Computed values

According to PET-OMAD-S (machine-learned potential), Ti3C2Si (space group No. 194) has an E_f of -0.93 eV atom⁻¹.
At the DFT (LDA) level, NbCrCSi (space group Pmm2) shows an E_f of -0.08 eV atom⁻¹.
According to MACE-MPA-0 (machine-learned potential), Mn3CoNi4 (space group No. 65) (remark: doubtful: it relaxed to a cell whose proportions differ from the given one's by over 8%) has an E_f of -0.02 eV atom⁻¹.
At the DFT-PBEsol level, Mg4HfSiO8 (space group No. 216) shows an E_f of -2.90 eV atom⁻¹.
According to DFT-PBE, B-type La2O3 has an E_f of -3.44 eV atom⁻¹. In the lab, La2O3 (P-3m1) shows a formation enthalpy of -428.5 kcal/mol (298 K).
According to PBE+D3(BJ), VSn2NbS8 (space group No. 10) has an E_f of -0.72 eV atom⁻¹.
At the SevenNet-0 (machine-learned potential) level, Sr2SnZrO6 (space group No. 123) shows an E_f of -2.73 eV atom⁻¹.
According to revPBE, HfTaO4 (space group No. 14) (remark: doubtful: it includes the strain energy of another functional's geometry) has an E_f of -2.77 eV atom⁻¹.
At the LAK level, WPtSi (space group No. 62) (remark: doubtful: it includes the strain energy of another functional's geometry) shows an E_f of -0.22 eV atom⁻¹.
According to DFT-PBEsol, Hf2GeTiO8 (space group No. 111) has an E_f of -3.07 eV atom⁻¹.
According to DFT-PBEsol, CoCu3 (space group No. 25) has an E_f of 0.14 eV atom⁻¹.
According to PBE+D3(BJ), MoO3 (space group No. 40) has an E_f of -1.89 eV atom⁻¹. In the lab, MoO3 (orthorhombic MoO3 type, Pnma) shows a formation enthalpy of -180.3 kcal/mol, or -1.955 eV/atom (298 K).
According to revPBE+D3, CuZn2O3 (space group No. 156) (remark: doubtful: it includes the strain energy of another functional's geometry) has an E_f of -0.96 eV atom⁻¹.
At the BLYP level, Ti3WIrCu5 (space group No. 38) shows an E_f of -0.10 eV atom⁻¹.
According to DFT-PBE, CsTlCl3 (space group No. 225) (remark: doubtful: it includes the strain energy of another functional's geometry) has an E_f of -1.37 eV atom⁻¹.
At the DFT-PBE level, MgZnSe2 (space group P3m1) shows an E_f of -0.97 eV atom⁻¹.